With transition-state theory on optB88-vdW//r2SCAN+rVV10, we obtain for the reaction C3H9OSi* + H2O → C3H10OSi + OH* at a full inhibitor layer of hexamethyldisilazane (bound by SiMe3(NHSiMe3) + H* → SiC3H9* + SiC3H11N; 2.5 per nm²) on amorphous HfO2 with 6.7 OH per nm² (1.19 nm² cell, gas at 10 Pa) (remark: r2SCAN+rVV10 missed its lab check on layers' densities and losses; one patch of a glass that a learned potential made) a log10(net TOF / s⁻¹) at 150 °C, without competing reactions of -0.8, a log10(net TOF / s⁻¹) at 250 °C, without competing reactions of -0.5, a log10(net TOF / s⁻¹) at 350 °C, without competing reactions of -0.4 and a log10(net TOF / s⁻¹) at 450 °C, without competing reactions of -0.2.
Calculations on the reaction O-H* + MoCl5 → O-MoCl4* + HCl at a full inhibitor layer of bis(dimethylamino)dimethylsilane (bound by SiMe2(NMe2)2 + H* → SiC4H12N* + C2H7N; 2.3 per nm²) on hydroxylated monoclinic ZrO₂(-111) with 4.5 bridging OH nm⁻² (1.33 nm² cell, gas at 10 Pa) with transition-state theory on optB88-vdW//r2SCAN+rVV10 (remark: not checked against measurements; a structure isn't fully relaxed; from a constrained structure, not a true saddle; the final products' energy is unknown; the reference layer relaxed to a lower form; with estimated vibrations) yield a log10(net TOF / s⁻¹) at 250 °C, without competing reactions of -28.6, a log10(net TOF / s⁻¹) at 400 °C, without competing reactions of -22.3 and a log10(net TOF / s⁻¹) at 550 °C, without competing reactions of -18.3.
Calculations on the reaction Mo(CO)6 → MoC6O6(NH2)* (in which the surface's Si-N bond parts, with what it took from the surface in brackets) at a full inhibitor layer of CF3COOH (bound by CF3COOH + NH2* → C2O2F3* + NH3; 3.4 per nm²), less one molecule per cell, on amorphous Si₃N₄, surface groups: 4.3 NH₂/nm² + 4.3 NH/nm² (1.16 nm² cell, gas at 10 Pa) with transition-state theory on rev-vdW-DF2//r2SCAN+rVV10 (remark: not checked against measurements; its edge-sharing tetrahedra may be unusually reactive; one patch of a glass that a learned potential made; the slab has a lower form; with estimated vibrations) yield a log10(net TOF / s⁻¹) at 150 °C, without competing reactions of -21.1, a log10(net TOF / s⁻¹) at 250 °C, without competing reactions of -17.1 and a log10(net TOF / s⁻¹) at 350 °C, without competing reactions of -14.5.
Calculations on the reaction O-H* + RuCp2 → O-Ru(C5H5)* + CpH (RuCp2 = bis(cyclopentadienyl)ruthenium) on amorphous Al₂O₃ with 7.2 OH/nm² (1.11 nm² cell, gas at 10 Pa) with transition-state theory on optB88-vdW//r2SCAN+rVV10 (remark: r2SCAN+rVV10 missed its lab check on sticking probabilities; one patch of a glass that a learned potential made; the slab has a lower form) yield a log10(net TOF / s⁻¹) at 150 °C, without competing reactions of -12.7, a log10(net TOF / s⁻¹) at 250 °C, without competing reactions of -10.4, a log10(net TOF / s⁻¹) at 350 °C, without competing reactions of -8.8 and a log10(net TOF / s⁻¹) at 450 °C, without competing reactions of -7.6.
Calculations on the reaction SiH(NMe2)3 → Si(NMe2)3* + H* (SiH(NMe2)3 = tris(dimethylamino)silane) at a full inhibitor layer of aniline (bound by aniline → C6H6N* + ½ H2; 2.0 per nm²), less one molecule per cell, on bare W(110) (1.48 nm² cell, gas at 10 Pa) with transition-state theory on optB88-vdW//r2SCAN+rVV10 (remark: not checked against measurements; from a constrained structure, not a true saddle; with estimated vibrations) yield a log10(net TOF / s⁻¹) at 150 °C, without competing reactions of 4.3, a log10(net TOF / s⁻¹) at 250 °C, without competing reactions of 4.3 and a log10(net TOF / s⁻¹) at 350 °C, without competing reactions of 4.2.
Calculations on the reaction Ru(tmm)(CO)3 → Ru(tmm)(CO)2* + CO* (Ru(tmm)(CO)3 = tricarbonyl(trimethylenemethane)ruthenium) at a full inhibitor layer of 3-hexyne (bound by hexyne → C6H9* + ½ H2; 3.2 per nm²), less one molecule per cell, on bare Ru(0001) surface (1.57 nm² cell, gas at 10 Pa) with transition-state theory on r2SCAN+rVV10 (remark: not checked against measurements; from a constrained structure, not a true saddle; the inhibitors move aside, over an unknown barrier; the top may be a constrained point on the way into the layer; with estimated vibrations) yield a log10(net TOF / s⁻¹) at 150 °C, without competing reactions of -8.1, a log10(net TOF / s⁻¹) at 250 °C, without competing reactions of -6.8 and a log10(net TOF / s⁻¹) at 350 °C, without competing reactions of -5.8.
Calculations on the reaction O-H* + Si(nPr)(OMe)3 → O-Si(nPr)(OMe)2* + MeOH (Si(nPr)(OMe)3 = trimethoxy(propyl)silane) on amorphous WO₃ with 4.1 OH/nm² (model of the native oxide on W) (1.46 nm² cell, gas at 10 Pa) with transition-state theory on optB88-vdW//r2SCAN+rVV10 (remark: r2SCAN+rVV10 missed its lab check on sticking probabilities; a higher saddle may lie on the way; an upper limit; no saddle was found; one patch of a glass that a learned potential made) yield a log10(net TOF / s⁻¹) at 150 °C, without competing reactions of 4.3, a log10(net TOF / s⁻¹) at 250 °C, without competing reactions of 4.3, a log10(net TOF / s⁻¹) at 350 °C, without competing reactions of 4.2 and a log10(net TOF / s⁻¹) at 450 °C, without competing reactions of 4.2.
With transition-state theory on r2SCAN+rVV10, we obtain for the reaction SiMe(NMe2)3 → SiMe(NMe2)2* + NMe2* (SiMe(NMe2)3 = tris(dimethylamino)(methyl)silane) on bare Cu(111) surface (0.88 nm² cell, gas at 10 Pa) (remark: this method missed its lab check on sticking probabilities; crowded by its periodic images; the product can fall back, so it assumes a further step that takes 1 s; with estimated vibrations) a log10(net TOF / s⁻¹) at 150 °C, without competing reactions of -7.3, a log10(net TOF / s⁻¹) at 250 °C, without competing reactions of -7.6, a log10(net TOF / s⁻¹) at 350 °C, without competing reactions of -8.7 and a log10(net TOF / s⁻¹) at 450 °C, without competing reactions of -9.5.
With transition-state theory on r2SCAN+rVV10, we obtain for the reaction O-H* + Hf(MeCp)2Me(OMe) → O-Hf(MeCp)2Me* + MeOH (Hf(MeCp)2Me(OMe) = methoxo(methyl)bis(methylcyclopentadienyl)hafnium) on native copper oxide modeled as Cu₂O(100) with 5.6 bridging OH nm⁻² (1.43 nm² cell, gas at 10 Pa) (remark: this method missed its lab check on sticking probabilities) a log10(net TOF / s⁻¹) at 150 °C, without competing reactions of 3.3, a log10(net TOF / s⁻¹) at 250 °C, without competing reactions of 1.9, a log10(net TOF / s⁻¹) at 350 °C, without competing reactions of 0.9 and a log10(net TOF / s⁻¹) at 450 °C, without competing reactions of 0.2.
With transition-state theory on HSE06-D3(BJ)//r2SCAN+rVV10, we obtain for the reaction O-H* + Ru(tmm)(CO)3 → O-Ru(CO)3(tmm·H)* (Ru(tmm)(CO)3 = tricarbonyl(trimethylenemethane)ruthenium) at a full inhibitor layer of benzotriazole (bound by benzotriazole + OH* → C6H4N3* + H2O; 2.1 per nm²), less one molecule per cell, on amorphous SiO₂ with 4.1 OH/nm² (1.45 nm² cell, gas at 10 Pa) (remark: not checked against measurements; a lower path may exist; one patch of a glass that a learned potential made; the product can fall back, so it assumes a further step that takes 1 s; the reference layer relaxed to a lower form; the slab has a lower form; with estimated vibrations) a log10(net TOF / s⁻¹) at 150 °C, without competing reactions of -11.7, a log10(net TOF / s⁻¹) at 250 °C, without competing reactions of -9.7 and a log10(net TOF / s⁻¹) at 350 °C, without competing reactions of -9.5.
With transition-state theory on rev-vdW-DF2//r2SCAN+rVV10, we obtain for the reaction MoO2Cl2 → MoO2Cl2* (between the inhibitors) at a full inhibitor layer of butylamine (bound by BuNH2 → C4H10N* + ½ H2; 5.9 per nm²) on bare Mo(110) (1.54 nm² cell, gas at 10 Pa) (remark: not checked against measurements; from a constrained structure, not a true saddle; the adsorbed precursor is ionized, so this holds only at about one per cell; the inhibitors move aside, over an unknown barrier; the top may be a constrained point on the way into the layer; with estimated vibrations) a log10(net TOF / s⁻¹) at 250 °C, without competing reactions of -18.5, a log10(net TOF / s⁻¹) at 400 °C, without competing reactions of -14.5 and a log10(net TOF / s⁻¹) at 550 °C, without competing reactions of -11.9.
Calculations on the reaction Mo(MeCp)(CO)2(NO) → MoC8H7NO3* (in which the surface's Si-Si bond parts; Mo(MeCp)(CO)2(NO) = dicarbonyl(methylcyclopentadienyl)(nitrosyl)molybdenum) on Si(100)-(2×1), with one H on each dimer atom (1.18 nm² cell, gas at 10 Pa) with transition-state theory on rev-vdW-DF2//r2SCAN+rVV10 (remark: this method missed its lab check on sticking probabilities; a higher saddle may lie on the way; other bonds change too; with estimated vibrations) yield a log10(net TOF / s⁻¹) at 150 °C, without competing reactions of -24.9, a log10(net TOF / s⁻¹) at 250 °C, without competing reactions of -20.4, a log10(net TOF / s⁻¹) at 350 °C, without competing reactions of -17.3 and a log10(net TOF / s⁻¹) at 450 °C, without competing reactions of -15.0.
Calculations on the reaction Si-H* + HfCl4 → Si-HfCl3* + HCl on 4H-SiC(0001), with one H on each top Si atom (0.98 nm² cell, gas at 10 Pa) with transition-state theory on rev-vdW-DF2//r2SCAN+rVV10 (remark: this method missed its lab check on sticking probabilities; on the hexagonally stacked one of this polytype's two terraces; with estimated vibrations) yield a log10(net TOF / s⁻¹) at 150 °C, without competing reactions of -30.0, a log10(net TOF / s⁻¹) at 250 °C, without competing reactions of -24.3, a log10(net TOF / s⁻¹) at 350 °C, without competing reactions of -20.5 and a log10(net TOF / s⁻¹) at 450 °C, without competing reactions of -17.7.
Calculations on the reaction MoCp2H2 → MoH2(C5H5)* + C5H5* (MoCp2H2 = bis(cyclopentadienyl)dihydridomolybdenum) on pristine C54-TiSi₂(001) (1.57 nm² cell, gas at 10 Pa) with transition-state theory on rev-vdW-DF2//r2SCAN+rVV10 (remark: this method missed its lab check on sticking probabilities; a higher saddle may lie on the way; other bonds change too; the adsorbed molecule has a nearly broken bond; the slab has a lower form; with estimated vibrations) yield a log10(net TOF / s⁻¹) at 150 °C, without competing reactions of 1.3, a log10(net TOF / s⁻¹) at 250 °C, without competing reactions of 3.6, a log10(net TOF / s⁻¹) at 350 °C, without competing reactions of 4.1 and a log10(net TOF / s⁻¹) at 450 °C, without competing reactions of 4.1.
Calculations on the reaction C2H3O2* → C2H3O* + O* at a full inhibitor layer of acetic acid (bound by AcOH → C2H3O2* + ½ H2; 6.8 per nm²) on bare Co(0001) surface (1.47 nm² cell) with transition-state theory on optB88-vdW//r2SCAN+rVV10 (remark: r2SCAN+rVV10 missed its lab check on layers' densities and losses; faster ways of decomposing weren't searched; other bonds change too; the product can fall back, so it assumes a further step that takes 1 s; the products may lie far above their lowest places) yield a log10(net TOF / s⁻¹) at 150 °C, without competing reactions of -12.2, a log10(net TOF / s⁻¹) at 250 °C, without competing reactions of -9.9, a log10(net TOF / s⁻¹) at 350 °C, without competing reactions of -8.3 and a log10(net TOF / s⁻¹) at 450 °C, without competing reactions of -7.1.
With transition-state theory on rev-vdW-DF2//r2SCAN+rVV10, we obtain for the reaction MoCl5 → MoCl4* + Cl* at a full inhibitor layer of bis(dimethylamino)dimethylsilane (bound by SiMe2(NMe2)2 → SiC4H12N* + C2H6N*; 1.1 per nm²), less one molecule per cell, on bare TiN(100) (1.78 nm² cell, gas at 10 Pa) (remark: not checked against measurements; the product can fall back, so it assumes a further step that takes 1 s; with estimated vibrations) a log10(net TOF / s⁻¹) at 250 °C, without competing reactions of 2.9, a log10(net TOF / s⁻¹) at 400 °C, without competing reactions of 2.4 and a log10(net TOF / s⁻¹) at 550 °C, without competing reactions of 2.0.
Calculations on the reaction O-[C3H9Si]* + Ti(NMe2)4 → O-Ti(NMe2)3* + [C3H9Si]NMe2 (Ti(NMe2)4 = tetrakis(dimethylamido)titanium) at a full inhibitor layer of (dimethylamino)trimethylsilane (bound by SiMe3(NMe2) + H* → SiC3H9* + C2H7N; 3.4 per nm²) on amorphous TiO₂ with 4.1 OH/nm² (1.46 nm² cell, gas at 10 Pa) with transition-state theory on optB88-vdW//r2SCAN+rVV10 (remark: not checked against measurements; an unconfirmed saddle; one patch of a glass that a learned potential made; the separated products may be too high; with estimated vibrations) yield a log10(net TOF / s⁻¹) at 150 °C, without competing reactions of -25.8, a log10(net TOF / s⁻¹) at 250 °C, without competing reactions of -22.3 and a log10(net TOF / s⁻¹) at 350 °C, without competing reactions of -19.9.